{"formula": "Rh₄Zn₃As", "sg": "I4/mmm", "xc": "HSE06 hybrid DFT", "density of states N(E) averaged over approximately EF ± 0.2 eV [states/eV per atom]": 0.157}
{"formula": "Hf₃PtSe₈", "sg": "P1", "xc": "M06-SX", "theoretical band gap Eg [eV]": 1.3}
{"formula": "BaAl₂In₂O₇", "sg": "P6₃/m", "case": "at a pressure of 4.5 GPa", "xc": "r²SCAN+rVV10", "remark": "doubtful", "directional harmonic mean hole mass ⟨1/mh*⟩⁻¹ [m₀]": 1.908}
{"formula": "Li2CsICl2", "sg": "I-42m", "xc": "DFT (PBEsol)", "remark": "without LO-TO splitting", "highest phonon wavenumber at q = 0 (without LO–TO splitting) [1/cm]": 385}
{"formula": "Ti₄Nb₄W₄CoCu₃", "sg": "P4̄3m", "xc": "MACE-MPA-0 (machine-learned potential)", "incompressibility [GPa]": 183}
{"formula": "FeRuPt₄Ni₄", "sg": "P4mm", "xc": "DFT (PBEsol)", "total magnetic moment per atom [μB per atom]": 0.6}
{"formula": "Sr2OTe", "sg": "P4/nmm", "case": "at 4 GPa", "xc": "evGW0@r²SCAN", "strong optical absorption onset E_onset at 10 μm⁻¹ [eV]": 4.393, "reflectance at 589 nm [%]": 14.14, "refractive index at a wavelength of 589 nm": 2.205, "optical constant k at λ = 589 nm": 0.000, "refractive index at a wavelength of 193 nm": 2.448, "optical constant k at λ = 193 nm": 1.347}
{"formula": "tin monocarbide", "sg": "R3m", "xc": "r2SCAN meta-GGA", "directional harmonic mean hole mass ⟨1/mh*⟩⁻¹ [m₀]": 0.236}
{"formula": "C10H8BrNO2S", "sg": "P-1", "xc": "rVV10", "frequency of the lowest Γ-point optical mode (negative values denote imaginary frequencies) [1/cm]": 41.82}
{"formula": "Ba₅Bi₄", "sg": "Cmce", "case": "at a pressure of 1 GPa", "xc": "DFT (PBEsol)", "volume [Å3/atom]": 40}
{"formula": "Mg₂SnS₄", "sg": "I4̄2m", "case": "+3.6% isotropic strain within the (100) plane", "xc": "TASK", "theoretical Eg (direct) [eV]": 3.797, "experiment": "unstrained Mg2SnS4 (orthorhombic, Pnma): band gap = 2.05 eV (approximate)"}
{"formula": "C10H12N2O8S2", "sg": "P-1", "xc": "r²SCAN0", "theoretical band gap Eg [eV]": 6.1}
{"formula": "CdSn2ZnO4", "sg": "Cmmm", "xc": "SevenNet-0 (machine-learned potential)", "ΔEf [eV per atom]": -1.0}
{"formula": "HfWTi₂Si₄", "sg": "Pmm2", "case": "at a pressure of 3 GPa", "xc": "vdW-DF3-opt2", "volume [Å3/atom]": 15}
{"formula": "Zr₆CrAs₂", "sg": "P6̄2m", "xc": "SevenNet-0 (machine-learned potential)", "G_Hill [GPa]": 17.89, "Hill-averaged Young's modulus [GPa]": 51.09, "elastic tensor component C11 [GPa]": 161.7, "elastic tensor component C12 [GPa]": 115.4, "elastic tensor component C13 [GPa]": 103.6, "elastic tensor component C33 [GPa]": 120.2}
{"formula": "Fe₂Pd₃Pt₃", "sg": "Fmmm", "xc": "DFT (PBEsol)", "total magnetic moment per atom [μB per atom]": 0.0}